Q: What does r²SCAN+U give for BaYFe₂O₅ (barium yttrium iron oxide) (#51)?
A: The mean electron effective mass is 1.20 electron masses.

Task: estimate the r²SCAN+rVV10 result for C₂₂H₁₂MnO₈ (#2).
Answer: mean Bader charge (Mn) 1.64 e, mean Bader charge (H) 0.17 e, mean Bader charge (C) 0.29 e and mean Bader charge (O) -1.27 e

Task: estimate the DFT (r2SCAN) result for CuCl (Fm-3m).
Answer: formation energy -0.4 eV per atom
When CuCl (zincblende, F-43m) is measured, the formation enthalpy is -134.7 kJ/mol (298 K).

Task: estimate the DFT (r2SCAN) result for Zr₃Ni₆Si₂ (zirconium nickel silicide) (#229).
Answer: mean Bader charge (Zr) 1.41 e, mean Bader charge (Ni) -0.57 e and mean Bader charge (Si) -0.41 e

Q: What does DFT (r2SCAN) give for Fr2PdO2 (Immm)?
A: The mean Bader basin volume (Fr) is 31.2 Å³, the mean Bader basin volume (Pd) is 18.2 Å³ and the mean Bader basin volume (O) is 14.1 Å³.

Task: estimate the r²SCAN+rVV10 result for Cs₃Bi₂Cl₉ (cesium bismuth chloride) (#164).
Answer: nearest neighbours (Bi–Cl) 2.58 Å and nearest neighbours (Cs–Cl) 3.73 Å

Q: What does r²SCAN+rVV10 give for Cs₄NdAc₃S₈ (cesium neodymium actinium sulfide) (#166)?
A: The formation energy is -2.2 eV per atom.

Q: What does r²SCAN+U+rVV10 give for AgCoF₆ (silver cobalt fluoride) (#2)?
A: The elastic constant (C44) is 28.9 GPa, the elastic constant (C55) is 43.6 GPa, the elastic constant (C66) is 24.8 GPa, the elastic constant (C14) is 15.7 GPa, the elastic constant (C15) is -5.6 GPa and the elastic constant (C16) is 6.3 GPa.

Q: What does r²SCAN+U give for CuFeV₄O₁₂ (copper iron vanadium oxide) (#5)?
A: The hole mass (along c) is 20 m_e, the hole mass (along b) is 36 m_e and the hole mass (normal to the bc plane) is 49 m_e.

Q: What does hybrid DFT (HSE06) give for T2-Al₂C₂Mg (#164)?
A: The calculated least direct gap is 3.84 eV and the calculated band gap with spin-orbit coupling is 2.49 eV.

Task: estimate the r²SCAN+rVV10 result for Sc₅BiSb₄ (scandium bismuth antimonide) (#71).
Answer: interband ε2 (3 eV) 15 and interband ε2 (5 eV) 7.3

Q: What does DFT (r2SCAN) give for HfPt12Sn3 (P4/mmm)?
A: The states at Fermi level with spin-orbit coupling is 0.30 per eV per atom.

Q: What does DFT (r2SCAN) give for C₂Ge₂Ta₃V (#156)?
A: The states at the Fermi level per eV per atom of its element (Ta 5d) is 0.42, the states at the Fermi level per eV per atom of its element (V 3d) is 0.81, the states at the Fermi level per eV per atom of its element (Ge 4s) is 0.028, the states at the Fermi level per eV per atom of its element (Ge 4p) is 0.22 and the states at the Fermi level per eV per atom of its element (C 2p) is 0.085.

Task: estimate the r²SCAN+rVV10 shifted to the HSE06 gap result for Rb2Ce2MgSe6 (C2/m).
Answer: calculated onset above band gap 0.15 eV, onset of direct absorption at 10 per μm 2.29 eV, direct absorption at 589 nm 0.20 per μm and efficiency of an ideal solar cell 0.5 μm thick by direct absorption 18.2 %

Q: What does r²SCAN+rVV10 give for Cs₄InBr₅ (cesium indium bromide) (#79)?
A: The quadrupole coupling size (In) is 166 MHz and the highest NQR line (In) is 27.6 MHz.

Task: estimate the r²SCAN+rVV10 result for C₂₀H₁₃ClS (#2).
Answer: density 1.45 g/cm³